Simulation summary

PET-MAD, on structures that it relaxed and DFT didn't gives a (001) slab of monoclinic Nb7Ir22Zn7 (C2/m, No. 12) (remark: on (001), next to Zn) a machine-learned force field (MLFF) energy of side-by-side H2 dissociation products at MLFF-optimized geometries of -0.03 eV.
PET-MAD, on structures that it relaxed and DFT didn't gives a (01-11) slab of trigonal Ba5W4O15 (P-3m1, No. 164) (remark: on (01−11), next to Ba and W) a machine-learned force field (MLFF) energy of side-by-side H2 dissociation products at MLFF-optimized geometries of -0.98 eV.
PET-MAD, on structures that it relaxed and DFT didn't predicts that a (001) slab of orthorhombic FeB (Pccn, No. 56) (remark: on (001), next to B and Fe) has a machine-learned force field (MLFF) energy of side-by-side H2 dissociation products at MLFF-optimized geometries of -0.34 eV.